| formula | symmetry | observed | method | result |
|---|---|---|---|---|
| TaV3O6 | R3 | - | r²SCAN+U | mass per unit volume 6.59 g cm⁻³; ΔE vs. competing phases -10 meV/atom |
| CuPtO2 | I-4m2 | - | r²SCAN+U | mass per unit volume 10.18 g cm⁻³; ΔE vs. competing phases 46 meV/atom |
| Ti3Mo4C7 | R3m | - | DFT (r2SCAN) | mass per unit volume 7.14 g cm⁻³; ΔE vs. competing phases 16 meV/atom; cohesive energy per atom 6.97 eV atom⁻¹; N(E_F) 0.13 per eV per atom |
| Pd5Ag2Au5 | P-4m2 | - | DFT (r2SCAN) | mass per unit volume 14.68 g cm⁻³; ΔE vs. competing phases -3 meV/atom; cohesive energy per atom 3.71 eV atom⁻¹; N(E_F) 0.20 per eV per atom |
| ThSn2N | P4/nmm | - | r²SCAN+rVV10 | mass per unit volume 8.55 g cm⁻³; ΔE vs. competing phases 27 meV/atom; cohesive energy per atom 5.55 eV atom⁻¹; N(E_F) 0.25 per eV per atom |
| La2ZnGeC6 | P-6m2 | - | DFT (r2SCAN) | mass per unit volume 5.48 g cm⁻³; ΔE vs. competing phases -9 meV/atom; cohesive energy per atom 6.25 eV atom⁻¹; N(E_F) 0.18 per eV per atom |
| nickel(III) oxyhydroxide (NiO(OH)) | Cm | NiO(OH) (β): density 4.68 g/cm³ | r²SCAN+U | mass per unit volume 4.64 g cm⁻³ |
| ScAg4 | I4/m | - | DFT (r2SCAN) | mass per unit volume 8.91 g cm⁻³; ΔE vs. competing phases -12 meV/atom; cohesive energy per atom 3.29 eV atom⁻¹; N(E_F) 0.36 per eV per atom |
| Y2CrO6 | P42/nnm | - | DFT (r2SCAN) | mass per unit volume 4.45 g cm⁻³; cohesive energy per atom 6.20 eV atom⁻¹ |
| CaTe | P63/mmc | CaTe (B1, Fm-3m): density 4.33 g/cm³; CaTe (Fm-3m): cohesive energy 662 kJ/mol (heats of formation) | DFT (r2SCAN) | mass per unit volume 3.49 g cm⁻³; ΔE vs. competing phases 142 meV/atom; cohesive energy per atom 3.96 eV atom⁻¹ |
| molybdenum dinitride (MoN2) | P63/mmc | - | DFT (r2SCAN) | mass per unit volume 7.27 g cm⁻³; cohesive energy per atom 5.48 eV atom⁻¹ |
| MnMo2O4 | Fd-3m | - | r²SCAN+U | mass per unit volume 5.88 g cm⁻³; ΔE vs. competing phases -41 meV/atom |
| BaCaPt4 | P6/mmm | - | DFT (r2SCAN) | mass per unit volume 11.27 g cm⁻³; cohesive energy per atom 5.32 eV atom⁻¹; N(E_F) 0.16 per eV per atom |
| nitrosyl hexafluorophosphate ((NO)(PF6)) | R3 | - | r²SCAN+rVV10 | mass per unit volume 2.81 g cm⁻³; cohesive energy per atom 3.96 eV atom⁻¹ |
| Hf2AlN MAX phase | - | - | DFT (r2SCAN) | mass per unit volume 10.57 g cm⁻³; ΔE vs. competing phases 34 meV/atom; cohesive energy per atom 6.45 eV atom⁻¹; N(E_F) 0.32 per eV per atom |
| CdAl2SiN4 | Cmc21 | - | r²SCAN+rVV10 | mass per unit volume 4.69 g cm⁻³; ΔE vs. competing phases 102 meV/atom; cohesive energy per atom 5.24 eV atom⁻¹ |
| TiB4 | Immm | - | DFT (r2SCAN) | mass per unit volume 3.53 g cm⁻³; ΔE vs. competing phases 408 meV/atom; cohesive energy per atom 6.15 eV atom⁻¹; N(E_F) 0.20 per eV per atom |
| KVWO6 | Cc | - | DFT (r2SCAN) | mass per unit volume 4.57 g cm⁻³; ΔE vs. competing phases 13 meV/atom; cohesive energy per atom 5.81 eV atom⁻¹ |
| Li3LuAt6 | C2/m | - | r²SCAN+rVV10 | mass per unit volume 6.80 g cm⁻³; ΔE vs. competing phases 21 meV/atom |
| Ba4ZrSb4 | P-1 | - | DFT (r2SCAN) | mass per unit volume 4.78 g cm⁻³; ΔE vs. competing phases 49 meV/atom; cohesive energy per atom 3.84 eV atom⁻¹ |
| Be2Si5N8 | Pmn21 | - | DFT (r2SCAN) | mass per unit volume 3.27 g cm⁻³; ΔE vs. competing phases 84 meV/atom; cohesive energy per atom 5.88 eV atom⁻¹ |
| Hf8Ti3Ta5Al12 | Cmm2 | - | DFT (r2SCAN) | mass per unit volume 9.41 g cm⁻³; ΔE vs. competing phases -1 meV/atom; cohesive energy per atom 5.72 eV atom⁻¹; N(E_F) 0.41 per eV per atom |
| hcp ruthenium metal | - | density 12.41 g/cm³ (hcp, 298 K), cohesive energy 6.615 eV per atom (hcp, 0 K) | DFT (r2SCAN) | mass per unit volume 12.44 g cm⁻³; ΔE vs. competing phases 1 meV/atom; cohesive energy per atom 6.30 eV atom⁻¹; N(E_F) 0.77 per eV per atom |
| Ni3Ge | Pmmn | - | DFT (r2SCAN) | mass per unit volume 9.36 g cm⁻³; ΔE vs. competing phases 38 meV/atom; cohesive energy per atom 4.67 eV atom⁻¹; N(E_F) 0.57 per eV per atom |